First-principles data

Formula & Symmetry & System & Method & Result \\
\hline
RbCu₂VS₄ & Ama2 & - & r²SCAN & strongest Raman line 401 cm-1; strongest Raman line percent of area 35; strongest Raman line efficiency 1800 ×10⁻⁹ per cm per sr; total Raman efficiency 5100 ×10⁻⁹ per cm per sr; mean electronic permittivity 5.40 \\
CaAsP & C2 & - & r²SCAN & powder d 60.3 pm/V; largest d with pump and harmonic polarised alike 108 pm/V; Miller ratio 0.046 pm/V \\
Cs₂Ni₃S₄ & P6₃/mmc & holes in the valence band & HSE06 with spin–orbit coupling & Seebeck coefficient at 900 K (doping 1e+18 per cm³) 728 μV/K; Seebeck coefficient at 900 K (doping 1e+19 per cm³) 530 μV/K; Seebeck coefficient at 900 K (doping 1e+20 per cm³) 331 μV/K; Seebeck coefficient at 900 K (doping 1e+21 per cm³) 136 μV/K \\
Sr₂Ca(AsO₄)₂ & R-3m & n-type carriers & HSE06 with spin–orbit coupling & Seebeck coefficient at 600 K (doping 1e+18 per cm³) -470 μV/K; Seebeck coefficient at 600 K (doping 1e+19 per cm³) -275 μV/K; Seebeck coefficient at 600 K (doping 1e+20 per cm³) -107 μV/K \\